DFT results

Compound	Symmetry	Case	Method	Remark	Result
the gas-phase protolysis SiBr2(OCH3)2 + CH3OH → SiBr(OCH3)3 + HBr	-	-	PW6B95-D3(BJ)//ωB97X-D3(BJ)	-	reaction enthalpy ΔHr (298 K) -27.0 kJ mol⁻¹
rock salt ZnO with Se on 4.17% of the anion sites	-	supercell of Zn48O46Se2, σij = 0 for all components	PBEsol	not checked against measurements	a-axis lattice parameter 4.319 angstrom
YAG (Y3Al5O12)	Ia-3d	Bi on Y's site	DD-RSH-CAM	-	r_min(Bi–O), charge state q = +2 2.15 angstrom; magnitude of the Bi displacement from its lattice site for defect charge +2 0.00 angstrom; r_min(Bi–O), charge state q = +1 2.25 angstrom; magnitude of the Bi displacement from its lattice site for defect charge +1 0.00 angstrom; r_min(Bi–O), charge state q = 0 2.37 angstrom; magnitude of the Bi displacement from its lattice site for defect charge 0 0.00 angstrom
NiSi	Pnma	substrate-free layer, 1.28 nm thick, parallel to the (100) plane, 20-atomic-layer slab, Si-terminated on both sides, unrelaxed spacing of 0.87 Å to the subsurface Ni layer, ordered H adlayer of 5.4 atoms/nm² on the top surface	PBEsol on rescaled r²SCAN geometries	not checked against measurements	[E(slab + n H) − E(slab) − (n/2) E(H2)]/n without ZPE -0.67 eV
In-Ga-Zn oxide (amorphous, 1:3:6 metal atomic ratio)	-	Zn atom (bonded to 5 O at 1.94 to 2.28 Å), non-defective cell, melt-quench realization 5	r²SCAN	such values missed their lab check; a learned potential made the glass	⁶⁷Zn quadrupolar coupling constant C_Q -20.1 MHz; asymmetry parameter of the nuclear quadrupole interaction 0.70
AlAs	F-43m	sheared along [001] on (110), cell otherwise free to relax	r²SCAN	this method missed its lab check	τ_ideal/G 0.274
a bilayer of α-In2Se3-type Al2Se3 (fourfold side down) on α-In2Se3-type Al2Se3 (fourfold side up) in AcBbA BaAcB stacking	-	sites lettered from the bottom, anions in capitals	rev-vdW-DF2	not checked against measurements	calculated band gap 1.51 eV
gaseous RhOCl(PF3)2	-	-	ωB97M-V//ωB97X-D3(BJ)	the singlet is spin-contaminated, so the true gap may be twice this; a species has a lower, rearranged form	E(singlet) − E(triplet) 29.5 kJ mol⁻¹